First-principles data

We ran DFT-PBEsol on the polar o-phase of ZrO2 (Pca2₁) (biaxially strained (+2%) (101) film, monodomain state, direction 1 the long axis and direction 3 the polar axis, with P measured from fluorite) (remark: not checked against measurements) and found that its piezoelectric constant e33 is -1.61 C/m², its piezoelectric constant e31 is -2.34 C/m², its piezoelectric constant e32 is -1.83 C/m², its piezoelectric constant e15 is -0.33 C/m² and its piezoelectric constant e24 is 0.85 C/m².
When AsH3 adsorbed on Mo(110), with half a layer of O in threefold hollows (2×1) (coverage 0.89 per nm², intact) is calculated with RPBE (remark: not checked against measurements; at best metastable, as a reacted form is lower in r2SCAN+rVV10), the adsorption energy (negative if bound) is -0.20 eV.
We ran DFT-r2SCAN on an In atom (bonded to 5 O at 2.04 to 2.28 Å) in amorphous In-Ga-Zn oxide (In:Ga:Zn = 1:2:1) (defect-free, quenched sample 3) (remark: such values missed their lab check, which had only other elements; a learned potential made the glass) and found that its quadrupole coupling C_Q of ¹¹⁵In is 253 MHz and its field-gradient asymmetry η is 0.52.
We ran scalar-relativistic LDA on the H–Li pair (neutral atoms, isolated) (state: lowest found, energy reference: free atoms) (remark: not checked against measurements) and found that its interaction energy (0.05 Å apart) is 692.8 eV, its interaction energy (0.07 Å apart) is 452.4 eV, its interaction energy (0.1 Å apart) is 277.7 eV, its interaction energy (0.125 Å apart) is 200.1 eV, its interaction energy (0.15 Å apart) is 151.1 eV and its interaction energy (0.2 Å apart) is 94.79 eV.
When the gas-phase dissociation ReO(OH)⁻ → Re(OH) + O⁻ is calculated with ωB97M-V//ωB97X-D3(BJ) (remark: not checked against measurements), the dissociation energy at 0 K is 6.76 eV.
We ran r2SCAN+rVV10 on MoO2Cl2 adsorbed on a full inhibitor layer of trimethoxy(propyl)silane (bound by Si(nPr)(OMe)3 + H* → SiC5H13O2* + CH4O; 0.7 per nm²) on methylated amorphous SiO2 (a model of SiOCH), with 2.8 Si-CH3 and 1.4 OH per nm² (1.45 nm² cell) (remark: one patch of a glass that a learned potential made; the slab may have a lower form) and found that its shortest distance from the molecule's Mo to an inhibitor's O is 2.33 Å, its height of the precursor's Mo above the undisturbed layer's top heavy atom is 1.6 Å and its net Bader charge of the adsorbed molecule is -0.09 e.
We ran transition-state theory on r2SCAN+rVV10 on the reaction GeH4(g) → GeH3* + H* (dissociative adsorption) at the two atoms of one dimer (bare Si and bare Si) on Si(001)-(2×1) with all other surface sites capped by Cl (lateral cell area of 2.36 nm²) (remark: this method missed its lab check on barriers) and found that its log10 of the rate of crossing the barrier in s⁻¹ (from the gas at 1 Torr, per free site, 400 °C) is 4.6, its log10 of the rate of crossing the barrier in s⁻¹ (from the gas at 1 Torr, per free site, 600 °C) is 4.2, its log10 of the rate of crossing the barrier in s⁻¹ (from the gas at 1 Torr, per free site, 800 °C) is 4.0, its log10 of the rate of crossing the barrier in s⁻¹ (from the gas at 1 Torr, per free site, 1000 °C) is 3.9, its log10 of the rate constant of crossing the barrier in s⁻¹ (from the adsorbed state, 400 °C) is 10.4 and its log10 of the rate constant of crossing the barrier in s⁻¹ (from the adsorbed state, 600 °C) is 10.8.
We ran HSE06 + transition-state theory with r2SCAN prefactors on interstitial H in amorphous InGaZnO4 of low density (5.53 g/cm³) (168-atom sample no. 5) (remark: a learned potential made the glass; the activation energy is too high, to judge by measurements) and found that its activation energy of the defect's diffusivity (charge +1, 100 to 400 °C) is 1.45 eV and its log10 of the diffusivity's Arrhenius prefactor in cm²/s (charge +1, 100 to 400 °C) is -1.7.
When the aqueous Si(OH)3-F + H3PO4 reaction (Si-F cleavage) (3 additional explicit water molecules, 1 M etchant, associative mechanism) is calculated with PBE0-D3(BJ)/SMD//B3LYP-D4 (remark: this method missed its lab check), the Gibbs energy of the reactant complex relative to the separated reactants (25 °C) is 7.1 kJ/mol, the Gibbs energy of the first transition state relative to the separated reactants (Si-O forms, 25 °C) is 33.2 kJ/mol, the Gibbs energy of the intermediate relative to the separated reactants (adduct, 25 °C) is 22.0 kJ/mol, the Gibbs energy of the second transition state relative to the separated reactants (Si-F breaks and H transfer, 25 °C) is 64.5 kJ/mol and the Gibbs energy of the product complex relative to the separated reactants (25 °C) is 23.6 kJ/mol.
We ran ωB97X-D3(BJ) on gaseous HfF(NMe2)3⁻ (doublet, anion of: tris(dimethylamido)fluorohafnium) (remark: the ion is at best metastable) and found that its largest N-Hf-N angle is 123 degrees.
When the aqueous cleavage of the Si-C bond of SiF-CH2 at a corner of the cage Si4(CH2)6, whose other corners bear H (a cluster model of SiC) by HF2⁻ (3 added explicit waters, c(etchant) = 1 mol/L, direct no-adduct path instead of the lowest path located) is calculated with r2SCAN-D4/SMD//B3LYP-D4 (remark: this method missed its lab check), the Gibbs energy barrier at 25 °C (largest rise from the reactants or any minimum reached first) is 157.9 kJ/mol.
When Hg on Ga's site in wurtzite GaN in P63mc (net spin 1 μB at charge 0 and 0 μB at charge -1) is calculated with DFT-HSE06, the mass-weighted displacement ΔQ between the charge states (0/-1) is 1.76 amu^½ Å and the largest displacement of an atom between the charge states (0/-1) is 0.10 Å.
We ran ωB97X-D3(BJ) on the transition state of the gas-phase ligand exchange WCl6 + SiH3N(CH3)2 → W(N(CH3)2)Cl5 + SiH3Cl (along the singlet reaction coordinate) and found that its magnitude of the imaginary frequency is 136 cm-1 and its total Hirshfeld charge on the first reactant's atoms is 0.04 e.
We ran ωB97M-V/C-PCM//B3LYP-D4 with no outer waters and a literature proton hydration energy on the aqueous half-reaction [Ru(C2H3N3)(H2O)5]³⁺ + e⁻ ⇌ [Ru(C2H3N3)(H2O)5]²⁺ (ligand, in any protonation state: 1,2,4-triazole) (remark: the same calculation in ωB97M-V/SMD missed its lab check) and found that its standard reduction potential vs SHE is 1.56 V.
We ran rev-vdW-DF2//r2SCAN+rVV10 on the reaction Ni* + 2 Cl* + dmpe(g) → Ni vacancy + NiCl2(dmpe)(g) (dmpe = 1,2-bis(dimethylphosphino)ethane) at a top Ni atom (originally bonded to 5 Cl) on NiCl2(10-14) (1.44 nm² cell) (remark: not checked against measurements; another spin state is close in energy) and found that its overall reaction energy per atom removed is -0.52 eV.
When rock-salt Al0.67Sc0.33N doped with 16.7 at.% Gd (cation basis) (zero stress, one Al24Sc16Gd8N48 special quasirandom structure (SQS)) is calculated with DFT-PBEsol (remark: not checked against measurements), the lattice constant a is 4.397 Å.